Calculated properties

r²SCAN+D3(BJ) gives Cd6Hg4Zn2SbSe11 [Cm] (remark: doubtful: the moment doesn't fit the electron count, so bands are partly filled on this k-mesh) a largest spin moment on one atom of 0.208 μB.